Simulation summary

Formula & Case & Theory & Remark & Result \\
\hline
4H-SiC & vacancy on the Si sublattice, quasi-cubic (k) Si site, total magnetic moment 3 μB for q = -1 and 2 μB for q = -2, metastable configuration for q = -1 & HSE06 & - & (-/2-) CTL above the VBM 2.39 eV; (-/2-) CTL below the CBM 0.75 eV \\
baddeleyite-type HfO$_2$ & Sn incorporated on the Hf sublattice, total magnetic moment 0 μB for q = 0 and 1 μB for q = -1 & r2SCAN & one charge is never the lowest (negative U); this method missed its lab check & (0/-) CTL above the VBM 4.01 eV; (0/-) CTL below the CBM 0.57 eV \\